First-principles data

r²SCAN+rVV10 predicts that monoclinic ordered Cd0.25Zn0.75Se0.25S0.5Te0.25 [Cm] (remark: doubtful: it includes the strain energy of another functional's geometry) has an energy relative to the composition-weighted average of CdZn3S3Te and CdZn3Se3Te in their Cm forms of 5.602 meV/atom.